Computed values

1. orthorhombic Ca₃MnN₃ (space group Cmcm): r²SCAN-L largest local spin magnetic moment μ_spin 1.689 μB